formula, symmetry, system, method, result, measured
ZnSnBi2, I-42d, (101) surface, r2SCAN+rVV10, γ_surf 0.56 J m⁻², -
rock-salt RbBr, -, -, DFT-r2SCAN, G-modulus 7 GPa; modulus of elasticity in tension 18 GPa, "shear modulus = 6.5 GPa (polycrystal, 298 K), Young's modulus = 16.71 GPa (NaCl structure, polycrystal, 298 K, Voigt-Reuss-Hill average of single-crystal constants, from single-crystal elastic constants)"
orthorhombic barium aluminum niobium oxide Ba4AlNbO8, Cmmm, -, DFT-HSE06, ΔHf -2.94 eV per atom, -
tetragonal intermetallic Zr2AgCd, P4mm, -, DFT-r2SCAN, ΔHf -0.10 eV per atom, -